compound, space group, case, theory, remark, result
CH3N(C)CHC* fragmentation step giving CH3NC* + CHC* on an Ni(111) slab, -, -, harmonic transition-state theory on rev-vdW-DF2, this method missed its lab check on barriers, "log10 of the forward rate constant in s⁻¹ (200 °C) 1.8; log10 of the forward rate constant in s⁻¹ (300 °C) 3.9; log10 of the forward rate constant in s⁻¹ (400 °C) 5.3; log10 of the backward rate constant in s⁻¹ (300 °C, per site at unit coverages) 1.4"
aluminum nitride (AlN), P6_3mc, "wurtzite phase, (0001) biaxial tension, equal in-plane strains, zero stress normal to the plane", HSE06 on r2SCAN geometries, on a coarse k-mesh that may miss the band edges, band gap (at r2SCAN's highest stress) 4.12 eV
oxidative attack of aqueous HO2⁻ on the Ge–Si bond of the Ge(SiH3)2(OH)–SiH3 cluster model of SiGe, -, "extra explicit H2O: 3, etchant: 1 mol/L, path: alternative to lowest found, mechanism: multistep oxidation", LC-ωPBE-D3(BJ)/SMD//B3LYP-D4, this method missed its lab check; ωB97M-V's barriers for Ge and SiGe are far above those from measured etch rates, Gibbs energy barrier at 25 °C (largest rise from the reactants or any minimum reached first) 64.3 kJ/mol
H-terminated Si(001)-(2×1) with one C atom in the nearest equivalent surface site not bonded to the reaction site, -, "reaction H* + H* → H2(g) (recombinative desorption) at neighbouring atoms of two dimers in one row (Si-H and Si-H), 2.36 nm² supercell", rev-vdW-DF2//r2SCAN+rVV10, not checked against measurements, "reaction energy (to the separated products) 2.22 eV; reaction energy (to the adsorbed products, before desorption) 2.13 eV; desorption energy of the gaseous product 0.08 eV"
hydroxylated monoclinic ZrO2 (-111) surface with a bridging OH density of 4.5 nm⁻², -, "reaction O-H* + Hf(NMe2)4 → O-Hf(NMe2)3* + HNMe2 (Hf(NMe2)4 = tetrakis(dimethylamido)hafnium) at a full inhibitor layer of acetylacetone (enol) (bound by Hacac + OH* → C5H7O2* + H2O; 3.0 per nm²), 10 Pa gas pressure, 1.33 nm² cell", transition-state theory on rev-vdW-DF2//r2SCAN+rVV10, not checked against measurements; a higher saddle may lie on the way; an unconfirmed saddle; the separated products may be too high; with estimated vibrations, "log10 of the net rate per site in s⁻¹, ignoring competing reactions (150 °C) -38.7; log10 of the net rate per site in s⁻¹, ignoring competing reactions (250 °C) -32.7; log10 of the net rate per site in s⁻¹, ignoring competing reactions (350 °C) -28.6"
Cl loss from SiFClI⁺ to give SiFI⁺ in the gas phase, -, -, ωB97M-V//ωB97X-D3(BJ), not checked against measurements, dissociation energy at 0 K 4.45 eV
t-HfO2:La (P42/nmc) with 6.25% La on the cation sublattice and 1.56% charge-compensating V_O on the O sublattice, -, "coherent with the (001) plane of the polar phase at -1% biaxial strain, in its own most stable orientation, one SQS supercell (Hf30La2O63)", DFT (LDA), "the same calculation in r2SCAN+rVV10 missed its lab check; the tetragonal cell is distorted, and is tetragonal only on average", "mean static permittivity (at fixed strain) 30.3; static permittivity normal to the film (at fixed strain, with its fourfold axis in the film's plane) 36.8; lowest principal static permittivity (at fixed strain) 23.4; middle principal static permittivity (at fixed strain) 28.0; highest principal static permittivity (at fixed strain) 39.6"
"2-butyne adsorbed on hydroxylated α-Al2O3(0001), with 15.3 bridging OH per nm²", -, "coverage 0.73 per nm², intact", r2SCAN+rVV10, not checked against measurements, adsorption energy (negative if bound) -0.55 eV
loss of H⁺ from the neutral complex [Si(OH)4] to give [SiO(OH)3]⁻ in water, -, -, DLPNO-CCSD(T)/CBS//B3LYP-D4 plus ωB97M-V/SMD solvation with no outer waters and a literature proton hydration energy, the same calculation in ωB97M-V/SMD missed its lab check; the method's mean absolute error on like measurements is 4.4 log units, pKa at 25 °C 14.3
ditantalum nitride (Ta2N), P-31m, "silver-for-tantalum substitution (AgTa), rich limits from the elemental reference phases or the onset of spontaneous vacancy formation, neglecting secondary compound phases", optB86b-vdW on r2SCAN geometries, not checked against measurements, "solution energy (Ta-rich, Ag from bulk Ag) 3.29 eV; solution energy (N-rich, Ag from bulk Ag) 1.74 eV"
wurtzite AlN with Gd on 25% of the cation sites, -, "stress-free, one quasi-random Al36Gd12N48 cell", DFT-r2SCAN, the same calculation in r2SCAN+rVV10 missed its lab check, electromechanical coupling kt² 8.2 %
"methylated a-SiO2 slab modeling SiOCH, bearing 2.8 Si-CH3 groups and 1.4 OH groups per nm²", -, "reaction O-H* + HBpin → O-B(pin)* + H2 (HBpin = pinacolborane), surface cell area 1.45 nm²", r2SCAN+rVV10, one patch of a glass that a learned potential made; the slab may have a lower form, Bader charge of the reacting O atom at the transition state -1.53 e; Bader charge of the reacting B atom at the transition state 2.34 e
amorphous HfO2 film surface with an areal OH density of 6.7/nm², -, "reaction O-H* + MoCl5 → O-MoCl4* + HCl, surface cell area 1.19 nm²", r2SCAN+rVV10, this method missed its lab check on barriers; includes a rearrangement of the surface; one patch of a glass that a learned potential made; the saddle may be that of another motion, activation barrier (from the adsorbed state) 0.99 eV
"In-Ga-Zn oxide (amorphous, 1:1:4 metal atomic ratio)", -, "Zn atom (neighbours O at 1.88, 1.98, 2.00 and 2.01 Å; nearest metal Ga at 2.92 Å; 2.54 Å from the defect) at an O vacancy holding two H (charge +1; as two H on metals; the missing O was bonded to 1 In and 3 Zn; nearest metals Zn at 1.8 Å, Zn at 1.9 Å, Zn at 2.1 Å, In at 2.6 Å and Ga at 3.2 Å)", LAK on r2SCAN geometries, a learned potential made the glass; this form is never the stable one in HSE06, net s spin on the atom (in its PAW sphere) -0.002 electrons; net p spin on the atom (in its PAW sphere) -0.002 electrons; net d spin on the atom (in its PAW sphere) 0.001 electrons
amorphous indium-gallium oxide (1:1 In:Ga), -, "O atom (bonded to 1 In and 2 Ga; 3.67 Å from the defect) at an O vacancy (charge 0; the missing O was bonded to 1 In and 2 Ga; nearest metals Ga at 1.6 Å, In at 1.6 Å, Ga at 2.7 Å, Ga at 3.0 Å and In at 3.2 Å)", HSE06 on r2SCAN geometries, such values missed their lab check; a learned potential made the glass, quadrupole coupling C_Q of ¹⁷O 5.36 MHz
gaseous Ti(NH2)2, -, name: diamidotitanium, ωB97M-V//ωB97X-D3(BJ), -, Ti 3d share of the orbital emptied by vertical ionization 47 %; Ti 4s share of the orbital emptied by vertical ionization 46 %; share of the orbital emptied by vertical ionization that lies outside the free atoms' occupied shells 4 %; root-mean-square radius of the orbital emptied by vertical ionization 1.6 Å
an isolated pair of neutral Ba and W atoms, -, lowest electronic state found, scalar-relativistic r2SCAN, -, energy of the next electron configuration found above the lowest (2.6 Å apart) 0.22 eV
tetragonal (P42/nmc) Hf0.5Zr0.5O2 with Lu on 18.8% of the cation sites and compensating vacancies on 4.69% of the O sites, -, "stress-free, one quasi-random Hf13Zr13Lu6O61 cell", DFT-HSE06, "not checked against measurements; the tetragonal cell is distorted, and is tetragonal only on average; nearer to cubic than to tetragonal", calculated band gap (counting any defect levels) 5.51 eV
one additional N atom incorporated in an amorphous Ru50Ta50 matrix, -, "in one cell, at the highest saddle of the easiest endless path, with nearby atoms Ta 1.97, Ta 2.00, Ta 2.04, Ru 2.19 Å away, without zero-point energy", RPBE on rescaled r2SCAN geometries, not checked against measurements; for H in metallic glasses such barriers are mostly above the measured ones; a learned potential made the glass, "activation energy of permeation (per atom, from N2 gas) 0.05 eV; activation energy of diffusion 1.47 eV"
YAl3N4, Cm, "tungsten-for-yttrium substitution (WY), ordered alloy", r2SCAN with HSE06 band edges, "spin-orbit coupling matters here, and is left out; less sure for a partly filled d or f shell; an unsure finite-size correction; the host's gap may be too narrow", transition level above valence band (+3/+2) 1.67 eV; transition level below conduction band (+3/+2) 2.04 eV
"OH/H-terminated Si(100)-(2×1) (one of each per dimer, all OH on the same side of the dimer row)", -, "Si atom (in C3H9Si; bonded to 3 C, and to O of the surface) of the adsorbed product of the step O-H* + SiMe3(NMe2) → O-SiMe3* + HNMe2, adsorbed at an areal density of 0.85/nm²", r2SCAN ΔSCF on r2SCAN+rVV10 geometries, not checked against measurements; the product may have lower forms, core-level Si 2p3/2 binding-energy shift (relative to Si bonded to N and 3 C in gaseous SiMe3(NMe2)) -0.50 eV; initial-state part of the Si 2p3/2 shift (relative to Si bonded to N and 3 C in gaseous SiMe3(NMe2)) 0.61 eV; final-state (screening) part of the Si 2p3/2 shift (relative to Si bonded to N and 3 C in gaseous SiMe3(NMe2)) -1.11 eV
gaseous Ti(NMe2), -, name: (dimethylamido)titanium, ωB97X-D3(BJ), a ground state's spin is unsure, zero-point energy 2.208 eV
bixbyite In2O3, Ia-3, "vacancy of In, charge +2, spin 3/2, on the In site with 6 O at a mean 2.19 Å, about C2 symmetry, nucleus: O with 3 In at 2.17 to 2.27 Å, with the most spin, mean of 2 alike", DFT-HSE06, "a lower, rearranged state exists; the state is in doubt; the ground state is unsure", net p spin on the atom (in its PAW sphere) 0.715 electrons
gas-phase reaction SiF3(OMe) → SiF2(OMe) + F, -, -, ωB97M-V//PBE0-D3(BJ), -, bond dissociation enthalpy at 298 K 683.9 kJ/mol; Gibbs energy of reaction at 298 K and 1 bar 638 kJ/mol; Gibbs energy of reaction at 500 K and 1 bar 607 kJ/mol; Gibbs energy of reaction at 700 K and 1 bar 576 kJ/mol
pristine β-Si3N4(0001), -, "Hf atom (bonded to 4 N, and to 3 N of the surface) of intact adsorbed Hf(NMe2)4, adsorbed at an areal density of 0.67/nm²", HSE06 ΔSCF on r2SCAN+rVV10 geometries, "not checked against measurements; the surface is metastable, as it has a lower form; partly dissociated, with a bond stretched by over 18%; less sure, as electrons probably drifted into a level that the hole pulls down; less sure for a transition metal in a compound", core-level Hf 4f7/2 binding-energy shift (relative to Hf bonded to 4 N in gaseous Hf(NMe2)4) 1.94 eV
zinc(II) oxide (ZnO), -, "gold-for-zinc substitution (AuZn), charge state 0, total spin 1/2, point group approx. Cs", DD-PBE0 on HSE06 geometries, -, net spin on all the Au atoms 0.47 electrons; net spin on all the O atoms 0.49 electrons; net spin on all the Zn atoms 0.04 electrons
gaseous MoO2(NMe2)2, -, -, PBE0-D3(BJ), -, dipole moment 4.70 D; HOMO energy -6.52 eV; calculated HOMO-LUMO gap 5.05 eV; zero-point energy 447.7 kJ/mol; standard entropy at 298 K 458 J/(mol K); harmonic wavenumber of the strongest infrared band 1003 cm-1
single Mo adatom on Cu(100) with Mg in a quarter of its top layer, -, -, RPBE, "not checked against measurements; the adatom is metastable, as it's lower once it enters or rearranges the surface; the added element's arrangement is assumed", hopping diffusion barrier in the easiest direction 0.472 eV; barrier for exchange with a surface atom 0.726 eV
"In-Ga-Zn oxide (amorphous, 1:1:2 metal atomic ratio)", -, "Zn atom (with a share of the trapped electrons; neighbours O at 1.94, 2.02 and 2.02 Å; nearest metal In at 2.66 Å; 1.62 Å from the defect) at an O vacancy (charge 0; the missing O was bonded to 1 In, 1 Ga and 2 Zn; nearest metals Zn at 1.6 Å, In at 1.9 Å, Zn at 2.3 Å, Ga at 2.5 Å and Zn at 3.2 Å)", LAK on r2SCAN geometries, "such values missed their lab check; a learned potential made the glass; it may ionize in a larger cell; includes a lasting rearrangement of the glass; the sign means little, as η is near 1", quadrupole coupling C_Q of ⁶⁷Zn -14.8 MHz; field-gradient asymmetry η 0.96
"the aqueous conversion of [Ni(C2H8N2)(OH)(H2O)3]⁺ (octahedral, triplet, ligand bound by 2 amine N) to [Ni(C2H8N2)(OH)(H2O)2]⁺ (square pyramidal, triplet, ligand bound by 2 amine N)", -, "balanced by liquid water; ligand, in any protonation state: ethylenediamine", LC-ωPBE-D3(BJ)/SMD//B3LYP-D4 with no outer waters, not checked against measurements, standard Gibbs energy change at 25 °C -0.4 kJ/mol
the Σ83 (992)[1-10] symmetric tilt grain boundary in bcc Mo, -, -, DFT-r2SCAN, this method missed its lab check, grain boundary energy 1.888 J/m²; excess volume per area 0.19 Å
bare (0001)-oriented ruthenium surface, -, "Mo atom (in Cl4Mo; bonded to 4 Cl, and to Ru of the surface) of the adsorbed product of the step MoCl5 → MoCl4* + Cl*, adsorbed at an areal density of 0.99/nm²", PBEsol ΔSCF on r2SCAN+rVV10 geometries, "its lab check passed, but had no case like this; its calibration, in a metal, may not carry over; the product may have lower forms; about the mean of a spin-split line; less sure for a transition metal in a compound", "core-level Mo 3d5/2 binding energy (from the Fermi level, calibrated to one measured line) 228.10 eV"